Calculated properties

compound  space group  theory  remark  result
Cl6 Ra1 Sn1  R-3  rev-vdW-DF2  -  theoretical Eg 2.6 eV
Au3 Sc2 Zn1  P-3m1  PET-OMat-S (machine-learned potential)  doubtful: the cell is unstable against strain in DFT  second-order elastic constant C11 127.7 GPa; second-order elastic constant C12 109.5 GPa; second-order elastic constant C13 69.43 GPa; second-order elastic constant C33 166.8 GPa; second-order elastic constant C44 3.21 GPa